Simulation summary

Al3 As2 P1 (P3m1), (11$\bar{2}$0) facet, 6.0-Å-thick slab / HSEsol / calculated smallest direct gap: 1.058 eV
C2 Nb1 Sc1 (R$\bar{3}$m), neutral Nb vacancy defect, biaxial ε$_{∥}$ = -0.5% in (0001) ({111} in cubic indices), 28 atoms/cell / r²SCAN / density of states within about 0.4 eV of the Fermi level: 0.343 states/eV per atom
C1 N2 Nb2 Ta1 (P$\bar{6}$m2), neutral Nb-on-Ta antisite, biaxially strained by +1.5% in the (0001) plane (ordered-cell indices), supercell of 24 atoms / GGA-PBEsol / density of states within about 0.4 eV of the Fermi level: 0.401 states/eV per atom
Se6 Sn2 Ti1 (C2/m), 2D sheet, 2-layer-thick film / PBE+D3(BJ) / work function: 5.6 eV
Bi1 Lu1 Sb1 Sc1 (R3m) / PET-OMAD-S (machine-learned potential) / formation energy: -0.8 eV per atom
Ba2 N2 O12 Si6 Sr1 (P3) / HSE06@PBE / calculated band gap: 6.3 eV
C1 Ge1 Si8 (P1) / GGA-PBE / mean distance from C to its 4 nearest neighbours: 2.009 Å
Mo1 S2 Se2 Ta1 (P$\bar{6}$m2), vanadium substitutional on Mo, on 1 of 4 sublattice sites / PBE+D3(BJ) / lattice constant a: 3.289 Å / lattice constant c: 12.29 Å / mean distance from the doped site to its 6 nearest neighbours: 2.482 Å / change in volume per atom: -0.227 %